First-principles data

## Si(100) slab with F surface coverage of 16.9 atoms per square nanometre, built from the bare p(2×2) surface with buckled dimers, removal of one surface atom as SiF3(g), A = 1.18 nm² per surface cell
rev-vdW-DF2//r2SCAN+rVV10 results
remark: not checked against measurements; a rebuilt layer, which a real surface needn't reach; an upper bound
energy of removal at the most favourable site found, using surface ligands where any are needed: 2.66 eV

## monoclinic ZrO2, Zr-site Na, using elemental reference phases for the atomic chemical potentials
r2SCAN with HSE06 band edges results
remark: an unsure finite-size correction; not checked against measurements
midgap formation energy: 7.89 eV
most stable charge state with the Fermi level at midgap: -3 e

## near-interfacial V_O in an amorphous ZrO2/Al2O3 bilayer, both layers amorphous, 5.7 Å deep in the a-ZrO2 layer measured from interface 1, bonded to 3 Zr
r2SCAN results
remark: one site in one model; a lower structure may be missing; the same calculation in HSE06 missed its lab check
effective correlation energy U_eff at charge state +1: 0.23 eV

## F at a subsurface interstitial site of W(110), 1.8 × 10¹⁴ F atoms/cm², most stable position in the 2.15–4.3 Å depth range
rev-vdW-DF2 results
remark: this method missed its lab check on pure metals
F absorption energy relative to gas-phase HF − ½ H2 (negative = exothermic): 5.16 eV
ΔE vs. F(ads): 6.39 eV

## CH2OH* → HCHO* + H* on the Si-terminated NbSi2(10-12) surface
rev-vdW-DF2 results
remark: not checked against measurements; the surface itself rearranges
reaction energy with each species adsorbed separately: -0.67 eV

## amorphous SiO2 surface bearing 4.1 OH groups per nm², reaction [C4H7O2]* + HfCp(NMe2)3 → NMe2* + [C4H7O2]Hf(C5H5)(NMe2)2 (HfCp(NMe2)3 = (cyclopentadienyl)tris(dimethylamido)hafnium) at a full inhibitor layer of butanoic acid (bound by nPrCOOH + OH* → C4H7O2* + H2O; 3.4 per nm²), less one molecule per cell,, lateral cell area 1.45 nm², under 10 Pa of gas
transition-state theory on ωB97M-V//r2SCAN+rVV10 results
remark: not checked against measurements; a higher saddle may lie on the way; an unconfirmed saddle; one patch of a glass that a learned potential made; the slab has a lower form; with estimated vibrations
log10(k/s⁻¹) from the adsorbed state at 250 °C: -5.9

## gas-phase reaction [In(OMe)]2 → 2 In(OMe)
r2SCAN-D4//PBE0-D3(BJ) results
remark: not checked against measurements
reaction enthalpy for dissociation at 298 K: 158.3 kJ mol⁻¹

## hydroxylated bixbyite Y2O3(111) substrate with 3.1 × 10¹⁴ bridging OH groups/cm², S atom (in C2H5S; bonded to C, and to 3 Y of the surface) of the adsorbed product of the step OH* + EtSH → SEt* + H2O, coverage = 0.52/nm2
r2SCAN+rVV10 results
remark: the product may have lower forms
r(S-C): 1.83 Å
minimum S–Y bond distance to the substrate: 2.87 Å
d_max(S–Y_surf): 3.02 Å
height h above the top non-H atom of the adsorbate-free slab: 0.5 Å

## gas-phase dissociation Si(GeH3)(OMe)3⁻ → Si(GeH3)(OMe)2 + OCH3⁻
ωB97M-V//ωB97X-D3(BJ) results
remark: not checked against measurements; the ion is at best metastable
energy change on dissociation at 0 K: 3.01 eV

## CHC* on Pt(111), lateral cell area: 1.29 nm²
RPBE//rev-vdW-DF2 results
mean formation energy per adsorbate at 0.8 per nm², against CH4(g) and H2(g): 3.72 eV

## bilayer 3R-WSe2 with stacking sequence AbA-BcB from bottom to top, +1% in-plane biaxial strain, sites labeled bottom to top, uppercase for anions and lowercase for cations
rev-vdW-DF2 with spin-orbit coupling results
remark: not checked against measurements
valence band splitting at the K point (top two bands): 66 meV
interlayer electrostatic potential difference (top minus bottom, averaged over each layer's atoms): -54.8 mV

## amorphous TiO2 surface bearing 4.1 OH groups per nm², bis(ethylcyclopentadienyl)ruthenium adsorbed on a full inhibitor layer of butanethiol (bound by BuSH + OH* → C4H9S* + H2O; 2.7 per nm²), less one molecule per cell,, lateral cell area 1.46 nm², under 10 Pa of gas
transition-state theory on rev-vdW-DF2//r2SCAN+rVV10 results
remark: not checked against measurements; one patch of a glass that a learned potential made; with estimated vibrations
log10 θ_mol,eq (fractional, non-reactive) at 250 °C: -8.1

## an isolated pair of neutral Tc and Rh atoms, lowest electronic state found, positive if the Rh end is positive
scalar-relativistic r2SCAN results
dipole at 0.7 Å internuclear separation: -1.68 D
dipole at 0.8 Å internuclear separation: -1.91 D
dipole at 0.9 Å internuclear separation: -2.01 D
dipole at 1 Å internuclear separation: -2.03 D
dipole at 1.1 Å internuclear separation: -0.55 D
dipole at 1.2 Å internuclear separation: -0.62 D

## amorphous In-Ga-Zn oxide (In:Ga:Zn = 2:2:1), O atom (bonded to 2 In and 1 Zn at 2.02 to 2.11 Å), defect-free, quenched sample 4
HSE06 on r2SCAN geometries results
remark: such values missed their lab check; a learned potential made the glass
electric quadrupole coupling constant C_Q of the O-17 nucleus: 5.49 MHz

## the aqueous cleavage of the Si-Si bond of SiH2(SiH3)-SiH3 (a cluster model of silicon) by HF2⁻ with NH4⁺, 3 further explicit waters, etchant at 1 mol/L, its parts already together, associative path
DLPNO-CCSD(T)/CBS//B3LYP-D4 plus ωB97M-V/SMD solvation results
remark: this method missed its lab check
Gibbs energy of activation at 25 °C taken as the largest increase from the reactants or any preceding minimum: 108.9 kJ mol⁻¹
log10 of the pseudo-first-order Eyring rate constant per bond in s⁻¹ at 25 °C and 1 mol/L preassociated etchant: -6.3

## gaseous BFCl2, name: dichlorofluoroborane
binary-encounter-Bethe (BEB) theory on Hartree-Fock orbitals with an ωB97M-V threshold results
remark: not checked against measurements
total electron ionization (EI) cross-section maximum: 8.05 Å²
position of the maximum in the electron ionisation cross-section: 81 eV

## clean β-Si3N4(0001) slab, Cl atom (in ClH2Si; bonded to Si, and to Si of the surface) of reacted SiH2Cl2 (split into ClH2Si (on N and Si) and Cl (on Si)), coverage = 0.67/nm2
PBEsol ΔSCF on r2SCAN+rVV10 geometries results
remark: its lab check passed, but had no case like this; the surface is metastable, as it has a lower form; other products may be lower
Cl 2p3/2 BE (vs. E_vac of the adsorbate-free surface, one-point calibration to experiment): 206.48 eV

## 4H-SiC, pair made of a H interstitial defect and Si-site As, 4H polytype, charge +1, spin 1/2, on the quasi-cubic site of Si, about Cs symmetry, nucleus: Si with 4 C at 1.87 Å and 1 H at 1.94 Å, 3.26 Å from the atom with the most spin
DD-PBE0 on HSE06 geometries results
remark: this charge is never the stable one
Voronoi atomic spin population ρ: 0.022 electrons

## vacancy-compensated Sr-doped Pca2₁ Hf0.5Zr0.5O2, Sr on 6.25% of cation sites and vacancies on 3.12% of O sites, (001) layer strained biaxially by 0%, random alloy modelled by a single Hf15Zr15Sr2O62 SQS, no domain walls, long axis as 1 and polarization direction as 3, fluorite taken as the nonpolar reference
LDA results
remark: not checked against measurements
piezoelectric coefficient e33: -1.59 C m⁻²
piezoelectric coefficient e31: -0.83 C m⁻²
piezoelectric coefficient e32: -1.72 C m⁻²
piezoelectric coefficient e15: -0.14 C m⁻²
piezoelectric coefficient e24: 0.59 C m⁻²

## gas-phase reaction Co(CO)2(NO)(NMe3) → Co(CO)(NO)(NMe3) + CO
a collision-limit estimate on PBE0-D3(BJ) results
remark: not checked against measurements; the functionals disagree widely
upper bound on log10(k∞/s⁻¹) at 200 °C: 4.5
upper bound on log10(k∞/s⁻¹) at 300 °C: 6.9
upper bound on log10(k∞/s⁻¹) at 400 °C: 8.7

## RuF4 → RuF3 + F (gas phase)
CCSD(T)//ωB97X-D3(BJ) results
remark: not checked against measurements
bond dissociation energy (BDE) at 0 K: 3.50 eV

## Gd substituting for Hf paired with an O vacancy at the 180° domain wall on (010) in polar orthorhombic (Pca2₁) Hf0.5Zr0.5O2, wall: locally Pbca with tetragonal pattern reversed and polar layers in register, cation order: alternating planes along c, charge: +1, defect positions: (0, 0, 0) and (0.25, -0.25, 0.25) in nonpolar parent cell, site: O (CN 3), wall area per complex: 53 Å², wall motion: O crosses cation plane
r2SCAN+rVV10 results
remark: not checked against measurements
activation energy for motion of an equal area of pristine domain wall: 0.743 eV

## O vacancy with added 2 H near the interface of amorphous Al2O3 on β-Ga2O3(-201), 1.1 Å into the β-Ga2O3 from interface 1
HSE06 results
remark: one site in one model; the passivant doesn't stay bonded at the defect; includes a wider rearrangement of the stack; this method missed its lab check
(+4/+2) CTL referenced to the VBM of β-Ga2O3: 2.56 eV

## hexagonal La2O3 (space group P-3m1), vacancy of O next to interstitial H, charge -2, spin 3/2, on the O site with 4 La at a mean 2.39 Å, about C3v symmetry, nucleus: La with 6 O at 2.41 to 2.78 Å, with the most spin
DD-PBE0 on HSE06 geometries results
remark: hardly checked against measurements for such a metal; the ground state is unsure; the orbital term is left out, and may be large; the isotropic part lacks core polarization
isotropic hyperfine constant a_iso of ¹³⁹La: 169 MHz
anisotropic ¹³⁹La hyperfine coupling constant b (A∥ = a + 2b): 4.51 MHz

## Al substituting for Co at the Σ5 (310)[001] symmetric tilt grain boundary in fluorite CoSi2, substituting on the most compressed Co site, one solute atom per 0.89 nm²
r2SCAN results
remark: not checked against measurements
bulk-to-segregation-site energy difference for the solute, substitutional in bulk CoSi2 as reference (negative = exothermic segregation): 0.53 eV

## single Pd atom on unsupported pristine trigonal-prismatic (1H) monolayer MoS2 at 2% equibiaxial tensile strain
HSE06+rVV10 on r2SCAN+rVV10 geometries results
remark: the same calculation in r2SCAN+rVV10 missed its lab check
adsorption energy at the most stable site, relative to the isolated atom (positive = bound): 2.27 eV
energy at the penetration transition state, referenced to the free atom: 1.55 eV

## a-HfO2 on monolayer MoS2, O atom (bonded to 1 H at 0.97 Å and 2 Hf at 2.10 to 2.17 Å; bonded to the added H; 1.1 Å into the amorphous HfO2 from the interface) at interstitial H (charge +1; 0.2 Å into the amorphous HfO2 from the interface) in a stack
HSE06 ΔSCF on HSE06+D3(BJ) geometries results
remark: atoms' shifts narrowly missed their lab check; one small model of the interface
change in the same atom's O 1s binding energy on introducing the defect: 2.69 eV

## first intermediate in the aqueous cleavage of the Si-N bond of Si(NHSiH3)(OSiH3)(OH)-NHSiH3 (a cluster model of silicon oxynitride) by HF with H3O⁺, 3 further explicit waters, etchant at 1 mol/L, its parts already together, associative path; at this point: adduct
ωB97M-V/SMD//B3LYP-D4 results
Wiberg bond order (WBO) of the silicon–nitrogen bond to the leaving group: 0.41
intrinsic atomic orbital (IAO) charge on the Si center: 1.84 e
net atomic charge of the leaving N from IAO population analysis: -0.94 e
WBI of the newly formed Si–F bond: 0.49

## wurtzite ZnO (space group P63mc), As on O's site, charge -1, no free-carrier scattering, 1e20 defects/cm³, 300 K, relaxation-time approximation
PBEsol (partly with r2SCAN force constants) + T-matrix and Boltzmann transport results
remark: the same calculation in r2SCAN missed its lab check on dopants that give free carriers; the defect's scattering is probably a little low
50% accumulation frequency of the lattice thermal conductivity: 2.2 THz
phonon mean free path Λ corresponding to a normalized cumulative thermal conductivity of 50%: 53 nm

## TS1 of Si(OSiH3)2F-OSiH3 + H2O (Si–O scission, H2SO4-assisted, aqueous, SiO2 cluster model), 3 further explicit waters, etchant at 1 mol/L, its parts already together, associative path; at this point: Si-O forms
B3LYP-D4/C-PCM results
Si–O distance to the leaving group: 1.621 Å
magnitude of the unstable-mode frequency: 88 cm⁻¹
incipient Si–O bond length: 2.196 Å
entering group–reaction centre–leaving group angle: 83 degrees

## the reaction WOI4* → WI4* + O* on Si-terminated tetragonal WSi2(112)
harmonic transition-state theory on RPBE//rev-vdW-DF2 results
remark: the surface itself rearranges; only an estimate, as no saddle converged
log10(k_1/s⁻¹), forward step, T = 200 °C: 0.7
log10(k_1/s⁻¹), forward step, T = 300 °C: 2.7
log10(k_1/s⁻¹), forward step, T = 400 °C: 4.2
log10 of the reverse rate constant in s⁻¹ at 300 °C, per site at unit coverages: 3.3
log10 of the reaction probability per incident gas molecule at 300 °C: -0.2

## tetragonal HfSiO4 (space group #141), O-site N, charge +2, spin 1/2, about C1 symmetry, nucleus: O with 1 Si at 1.60 Å and 2 Hf at 2.14 to 2.31 Å, 2.8 Å from the atom with the most spin
DD-PBE0 on HSE06 geometries results
remark: a lower, rearranged state exists
isotropic part of the ¹⁷O hyperfine tensor: -3.72 MHz
anisotropic ¹⁷O hyperfine coupling constant b (A∥ = a + 2b): -4.48 MHz
¹⁷O quadrupole coupling constant: -2.84 MHz
Voronoi atomic spin population ρ: 0.023 electrons